Calculated properties

With r2SCAN, we obtain for trigonal VMnGaC in P-3m1 a mean density of states in a window of roughly ±0.4 eV centred on E_F of 0.463 states/eV per atom, a near-E_F spin polarization of -22.68 % and a maximum site-projected spin moment of 2.522 Bohr magnetons.

Calculations on a F-for-O substitution (site 4 of 8) in monoclinic NbWV2O8 in Cm (1 in 24) with r²SCAN+rVV10 yield a mean density of states in a window of roughly ±0.4 eV centred on E_F of 0.259 states/eV per atom, a near-E_F spin polarization of 87.78 %, a total spin magnetic moment of the cell of 15.99 Bohr magnetons and a maximum site-projected spin moment of 1.914 Bohr magnetons.

Calculations on an In-for-Co substitution in B2 CoFe (1 in 16) with PBEsol yield a mean density of states in a window of roughly ±0.4 eV centred on E_F of 0.917 states/eV per atom, a near-E_F spin polarization of -64.02 %, a total spin magnetic moment of the cell of 68.76 Bohr magnetons and a maximum site-projected spin moment of 2.710 Bohr magnetons.

Calculations on a neutral interstitial N atom in tetragonal Pt2Pd9Cu in P4/mmm (48-atom cell) with r2SCAN yield a mean density of states in a window of roughly ±0.4 eV centred on E_F of 1.358 states/eV per atom.

With r2SCAN, we obtain for a neutral Ta vacancy (9-fold site) in Ta5B2P in Fmmm (32-atom cell) a mean density of states in a window of roughly ±0.4 eV centred on E_F of 0.294 states/eV per atom.

Calculations on a Sb-for-Te substitution (next to 3 Ti) in trigonal TiPtTe4 in P-3m1 (1 in 16) with HISS (remark: doubtful) yield a mean density of states in a window of roughly ±0.4 eV centred on E_F of 0.160 states/eV per atom.

With HSE06, we obtain for neutral Nb on the Zn site in tetragonal Nb2Rh9Zn in P4/mmm (48-atom cell) a mean density of states in a window of roughly ±0.4 eV centred on E_F of 0.494 states/eV per atom.

Calculations on neutral Zn on the Rh site in tetragonal TaRhZn2 in P4mm (32-atom cell) with HSE06 yield a mean density of states in a window of roughly ±0.4 eV centred on E_F of 0.343 states/eV per atom.

With HSE06, we obtain for W3Co2Al3 in P-62m a mean density of states in a window of roughly ±0.4 eV centred on E_F of 0.506 states/eV per atom.

With r²SCAN+SOC, we obtain for a Ga-for-Sn substitution in cubic AuCu4Sn in F-43m (1 in 4) a mean density of states in a window of roughly ±0.4 eV centred on E_F of 0.356 states/eV per atom.

Calculations on a Ga-for-Al substitution (next to 11 Al and 1 Ni) in tetragonal NiAl8 in I4/mmm (1 in 24) with HSE06 yield a mean density of states in a window of roughly ±0.4 eV centred on E_F of 0.331 states/eV per atom.

With PBEsol, we obtain for a neutral vacant Mo site (site 3 of 3) in tetragonal Nb3Mo9Al4 in P-4m2 (32-atom cell) a mean density of states in a window of roughly ±0.4 eV centred on E_F of 0.685 states/eV per atom.